At the r²SCAN level, monoclinic Ag3Mg9Ca in C2/m shows an atomic volume of 22 Å3/atom. According to r2SCAN+rVV10, La5Sb3 in P63/mcm (remark: metallic, and in good metals electrons carry most of the heat) has a Pugh's ratio B/G of 1.82, a speed of longitudinal sound waves of 3.81 km/s, a transverse elastic wave velocity v_t of 2.15 km/s, a Debye sound velocity v_D of 2.39 km/s, a T_Debye of 222 K and a κ_L,min of 0.44 W/(m K).